Simulation summary

According to MACE-MPA-0 (machine-learned potential), rhombohedral Fe$_4$Ga$_3$Ge in R3 has a bulk modulus K of 137 GPa.

According to PET-OMat-S (machine-learned potential), tetragonal Ta$_2$NbMo$_3$ in I4/mmm (I4/mmm order with 67% unlike pairs) has a bulk modulus K of 219 GPa.

At the r2SCAN meta-GGA level, NaCl-type CrC (remark: doubtful) shows a bulk modulus K of 273 GPa.

At the MACE-MPA-0 (machine-learned potential) level, rocksalt GaP in Fm$\bar{3}$m shows a bulk modulus K of 92 GPa. When GaP (zincblende, F-43m) is measured, the bulk modulus is 87.4 GPa (EXAFS).

At the r2SCAN+rVV10 level, orthorhombic WTe$_3$ in Cmcm (on the lattice of NbTe3) shows a bulk modulus K of 35 GPa.

According to DFT (PBEsol), cubic Ag$_7$Cu in Fm$\bar{3}$m has a bulk modulus K of 122 GPa.

At the MACE-MPA-0 (machine-learned potential) level, Pt5PbP in P4/mmm shows a bulk modulus K of 189 GPa.

At the r2SCAN meta-GGA level, rhombohedral Sc$_6$MoO$_{12}$ in R$\bar{3}$ shows a bulk modulus K of 179 GPa.

At the HSE06+D3(BJ) level, orthorhombic CS$_2$ in Cmce (at 4 GPa) shows a bulk modulus K of 27 GPa.

According to PET-OMat-S (machine-learned potential), trigonal Cu$_2$SnBi in P3m1 has a bulk modulus K of 68 GPa.

At the DFT (PBEsol) level, CePtSi in P63/mmc shows a bulk modulus K of 125 GPa.

At the HSE06+D3(BJ) level, rhombohedral ZrTi$_3$Te$_8$ in R$\bar{3}$m shows a bulk modulus K of 37 GPa.

According to PET-OMat-S (machine-learned potential), Sc3CoAg2 in P4/mmm has a bulk modulus K of 88 GPa.

According to MEAM (force field), orthorhombic MoPt$_3$ in Pmmm has a bulk modulus K of 282 GPa.

According to Stillinger-Weber (force field), Hg3Zn3S2Se4 in Cm has a bulk modulus K of 67 GPa.

According to PET-OMat-S (machine-learned potential), Sc4SnC2Se in P-6m2 has a bulk modulus K of 98 GPa.

According to MACE-MPA-0 (machine-learned potential), Ta6W5Mo in Immm has a bulk modulus K of 291 GPa.

At the SevenNet-0 (machine-learned potential) level, Pt12FeNi2 in I4/m shows a bulk modulus K of 220 GPa.

According to SevenNet-l3i5 (machine-learned potential), monoclinic Co$_2$Ti$_3$O$_8$ in C2/m has a bulk modulus K of 132 GPa.

At the DFT (PBEsol) level, monoclinic Sr$_2$GaSe$_4$ in P2$_1$/c shows a bulk modulus K of 36 GPa.

At the PBEsol+U level, rhombohedral Sc$_6$UO$_{12}$ in R$\bar{3}$ shows a bulk modulus K of 167 GPa.

According to HSE06 hybrid DFT, LaBiCu2O4 in P-3m1 has a bulk modulus K of 102 GPa.

According to PET-MAD-S 1.6 (machine-learned potential), rhombohedral La$_2$GaTe in R$\bar{3}$m has a bulk modulus K of 51 GPa.

According to DFT (PBEsol), trigonal AlIn$_5$P$_6$ in P31m has a bulk modulus K of 70 GPa.